First-principles data

| compound | system | method | remark | ΔRA relative to the clean boundary [fΩ m²] | resistance–area product (RA) [fΩ m²] | mean probability of electron backscattering at the interface [%] | conductance per area from the Landauer formula [×10¹⁵ S/m²] |
|---|---|---|---|---|---|---|---|
| Ta at the Σ17 (410)[001] symmetric tilt grain boundary in fcc Cu | substituting for Cu, 3.79 solute atoms per nm² | PBEsol + Landauer transport | the same calculation in r2SCAN missed its lab check on pure metals' clean boundaries; may not be converged | 0.444 | 0.572 | 39.5 | 0.6898 |
| Mo at the Σ3 (112) symmetric tilt boundary with a [1-10] tilt axis in fcc rhodium | Rh-site substitution, solute areal density 1.41 nm⁻² | LAK + Landauer transport | the same calculation in r2SCAN missed its lab check on pure metals' clean boundaries; the solute hardly binds there; the solute's site lies off the boundary plane; may not be converged | 0.041 | 0.388 | 47.5 | 1.225 |
| Mo at the Σ7 (321)[-111] symmetric tilt grain boundary in fcc Ir | substituting for Ir, 3.62 solute atoms per nm² | PBEsol+SOC + Landauer transport | the same calculation in r2SCAN missed its lab check on pure metals' clean boundaries; the solute hardly binds there; the solute's site lies off the boundary plane; may not be converged | 0.195 | 0.938 | 64.2 | 0.6846 |
| S at the (10-13)[1-210] symmetric tilt grain boundary in hcp Ru | substituting for Ru, 1.5 solute atoms per nm² | r2SCAN + Landauer transport | this method missed its lab check on pure metals' clean boundaries; may not be converged | 0.079 | 0.398 | 41.3 | 1.037 |